Compound  Space group  System  Method  Result
CuAl2  I4/mcm  Cl-O pair (Cl off-centre on a vacant Al site and interstitial O), θ phase structure, 96-site supercell, 4.26 Å apart, sharing no host neighbours, Cl beside 3 Al, O beside 4 Al  DFT (r2SCAN)  relaxation volume change ΔV_rel on pairing -0.1 Å^3; max. displacement of a matrix atom 0.49 Å; Cl Bader charge -1.06 e; shortest Cl-Al interatomic distance 2.37 Å; Cl off-site displacement 1.34 Å; O Bader charge -1.83 e
NiSi  Pnma  Ga-O pair (Ga on Si's site and O off-centre on a vacant Ni site), MnP type structure, 96-site supercell, 1.96 Å apart, on lattice sites 2.36 Å apart, sharing no host neighbours, O beside 2 Si  DFT (r2SCAN)  relaxation volume change ΔV_rel on pairing 0.6 Å^3; max. displacement of a matrix atom 0.19 Å; Ga Bader charge 0.69 e; shortest Ga-Ni interatomic distance 2.31 Å; Ga off-site displacement 0.41 Å; O Bader charge -1.61 e
cubic Cu  Fm-3m  pair of substitutional Zr and S atoms on the Cu sublattice, 108-site supercell, 4.57 Å apart, on lattice sites 4.37 Å apart, sharing 2 host neighbours  DFT (r2SCAN)  relaxation volume change ΔV_rel on pairing 0.4 Å^3; max. displacement of a matrix atom 0.12 Å; Zr Bader charge 1.51 e; shortest Zr-Cu interatomic distance 2.62 Å; Zr off-site displacement 0.03 Å; S Bader charge -0.75 e
cubic Mo  Im-3m  interstitial-interstitial B–H complex, 108-site supercell, 3.88 Å apart, sharing no host neighbours, B beside 6 Mo, H beside 4 Mo  DFT (r2SCAN)  relaxation volume change ΔV_rel on pairing -0.1 Å^3; max. displacement of a matrix atom 0.41 Å; B Bader charge -1.00 e; shortest B-Mo interatomic distance 1.99 Å; H Bader charge -0.52 e; shortest H-Mo interatomic distance 1.84 Å
hexagonal Ru  P6_3/mmc  defect pair of interstitial hydrogen and off-center fluorine substituting for ruthenium, 96-site supercell, 3.55 Å apart, sharing no host neighbours, F beside 3 Ru, H beside 6 Ru  DFT (r2SCAN)  relaxation volume change ΔV_rel on pairing -0.1 Å^3; max. displacement of a matrix atom 0.07 Å; F Bader charge -0.68 e; shortest F-Ru interatomic distance 2.16 Å; F off-site displacement 0.71 Å; H Bader charge -0.21 e